Crystal  Space group  Case  Functional  Remark  Result
W  Pm-3n  Zn at a substitutional site (Zn_W), lowest-energy inequivalent site  optB86b-vdW on r²SCAN geometries  not checked against measurements  E_sol(Zn) vs. bulk Zn 1.02 eV
monoclinic HfO2  P21/c  Nb on Hf's site next to Sr on Hf's site, charge -1  DFT (r2SCAN)  such values missed their lab check, which had only other elements  Hf 4f EB(defective) − EB(pristine) in the initial-state picture for an atom 3.7 Å from the defect centre -0.44 eV; Hf 4f binding energy shift from the defect-free crystal in the initial-state approximation, for one atom 4.5 Å from the defect centre (lower value of 2 site types at this distance) -0.22 eV; initial-state Hf 4f core-level binding energy shift relative to the pristine crystal for an atom 4.5 Å from the defect center (higher value of 2 inequivalent site types at that distance) -0.07 eV
amorphous Ga-Zn-O with Ga:Zn = 2:1  -  O atom (bonded to 2 Ga and 1 Zn; 3.67 Å from the defect) at an O vacancy with one H 2.8 Å away (charge -1; as H on metal; the missing O was bonded to 2 Ga and 1 Zn; the metals nearest to the vacant site are Ga at 1.5 Å, Ga at 1.5 Å, Zn at 2.6 Å, Ga at 3.5 Å and Zn at 3.5 Å)  LAK on r²SCAN geometries  such values missed their lab check; a learned potential made the glass; metals trap two of the electrons  ¹⁷O NMR quadrupolar coupling parameter C_Q 4.03 MHz
amorphous indium gallium zinc oxide with an atomic ratio of In:Ga:Zn = 2:3:1  -  In atom (bonded to 5 O; to 6 O without the defect; 3.06 Å from the defect) at interstitial H (charge -1; as a hydroxyl; nearest metals In at 2.6 Å, Ga at 2.8 Å, In at 2.9 Å, Ga at 3.0 Å and In at 3.1 Å)  DFT (r2SCAN)  not checked against measurements; a learned potential made the glass; metals trap two of the electrons, and in HSE06 such forms are almost never as stable as charge +1; includes a lasting rearrangement of the glass; without the cell's charged background, about 0.2 eV higher per unit of positive charge; with the core hole its sign may differ  initial-state chemical shift of the In 1s binding energy from its mean in the defect-free film 0.04 eV; initial-state In 1s core-level binding energy shift relative to the same atom in the defect-free structure -0.04 eV
bare InP(110) surface  -  surface P atom (bonded to 3 In, and to Al of the adsorbate; 0.1 Å below the adsorbate-free surface's top heavy atom; one of 2 alike) beside the adsorbed product of the step AlMe3 → AlMe2* + Me*, adsorbed at an areal density of 0.68/nm²  HSE06 ΔSCF on r²SCAN+rVV10 geometries  its lab check passed, but had no case like this; the product may have lower forms  BE(P 2p3/2) relative to E_vac of the surface prior to adsorption (single-line experimental calibration) 133.31 eV; P 2p3/2 binding energy shift relative to the substrate peak -0.03 eV
stack of 6 MoS2 monolayers in AbA BcB CaC BcB CaC AbA order  -  stacking listed bottom to top, anions in uppercase  DFT (LDA)  not checked against measurements  average electrostatic potential at the atoms of layer 2 relative to those of layer 1 (layers numbered from the bottom) -68.8 mV; average electrostatic potential at the atoms of layer 3 relative to those of layer 2 (layers numbered from the bottom) -81.0 mV; average electrostatic potential at the atoms of layer 4 relative to those of layer 3 (layers numbered from the bottom) 78.9 mV; average electrostatic potential at the atoms of layer 5 relative to those of layer 4 (layers numbered from the bottom) -81.4 mV; average electrostatic potential at the atoms of layer 6 relative to those of layer 5 (layers numbered from the bottom) -96.6 mV
amorphous In-Ga oxide (In:Ga = 1:1)  -  Ga atom (bonded to 5 O; 3.39 Å from the defect) at an O vacancy holding one H (charge +1; as H on metal; the missing O was bonded to 1 In and 2 Ga; nearest metals Ga at 1.6 Å, In at 2.2 Å, Ga at 2.8 Å, In at 3.4 Å and Ga at 3.6 Å)  DFT (r2SCAN)  such values missed their lab check; a learned potential made the glass; includes a lasting rearrangement of the glass  ⁷¹Ga quadrupole coupling C_Q (eQV_zz/h) 18.8 MHz; ηQ 0.75
cubic Y2O3  Ia-3  vacancy of Y next to interstitial H, charge -1, spin 1/2, on the Y site with 6 O at a mean 2.28 Å, about C1 symmetry, nucleus: Y with 6 O at 2.19 to 2.31 Å, 2.29 Å from the atom with the most spin  DD-PBE0 on HSE06 geometries  this charge is never the stable one  spin density integrated over the atom's Voronoi cell -0.010 electrons
the reaction Cu(P(CH3)3)(acac)(g) + 11/2 O3(g) → Cu(s) + CH3C(O)CHO(g) + P(CH3)3(g) + 2 CO2(g) + 11/2 O2(g) + 3/2 H2O(g)  -  acac: acetylacetonate  CCSD(T) with measured sublimation enthalpies  -  reaction enthalpy ΔH at T = 298 K -19.26 eV
ceria (CeO2)  -  Sc substituting for Ce (Sc_Ce), net magnetization 3 μB (q = +2), 2 μB (q = +1)  hybrid DFT (HSE06)  the same atoms are lower as another defect  total mass-weighted distortion ΔQ (+2/+1) 3.10 amu^½ Å; largest shift in atomic position between the relaxed +2 and +1 charge states 0.36 Å
indium vacancy near the a-HfO2/a-In2O3 interface  -  within non-crystalline In2O3, 3.0 Å from interface no. 1  TASK  one site in one model; a metastable level in HSE06; the glass itself may hold the carrier; includes a wider rearrangement of the stack; a broken-symmetry spin state; the same calculation in HSE06 missed its lab check  +2/+1 CTL referenced to the VBM of amorphous In2O3 0.08 eV
Ir  Fm-3m  Mn_Ir-N_i pair, supercell: 108 sites, separation: 1.80 Å, shared host neighbors: none, Ir neighbors of N: 3  PBEsol on rescaled r²SCAN geometries  not checked against measurements; the functionals find different magnetic states  binding energy Eb (positive values indicate an attractive interaction) 0.766 eV
ferroelectric orthorhombic ZrO2 (space group Pca21) with 3.12% of the anion sites occupied by Se  -  zero stress, Zr32O62Se2 supercell, homogeneous switching via Pbcm with O atoms crossing the cation planes  r²SCAN+rVV10  -  mean anion displacement between the two polarization states, relative to the cations 0.585 Å; path-averaged effective charge of an anion -2.05 e
amorphous In-Ga-O with In:Ga = 1:2  -  Ga atom (bonded to 5 O at 1.84 to 2.18 Å), no defects, quench #4  r²SCAN with semicore states  such values missed their lab check; a learned potential made the glass  ⁷¹Ga quadrupole coupling C_Q (eQV_zz/h) -19.3 MHz
the reaction HCOOH* → HCO* + OH* on Ru(10-15) precovered with 1.2 dmbd per nm²  -  1.69 nm² cell, dmbd: 2,3-dimethylbutadiene  harmonic transition-state theory on RPBE//rev-vdW-DF2  -  log10 of the reverse reaction rate per site in s⁻¹ at unit coverages and 300 °C 2.0
diamond-cubic Ge  Fd-3m  Si on Ge's site next to interstitial H, at the measured lattice, charge 0, spin 1/2, about C3v symmetry, nucleus: Si with 1 H at 1.59 Å and 3 Ge at 2.37 to 2.38 Å, part of the defect, 3.32 Å from the atom with the most spin  r²SCAN on HSE06 geometries  this charge is never the stable one; probably depends on the cell's size  spin density integrated over the atom's Voronoi cell 0.141 electrons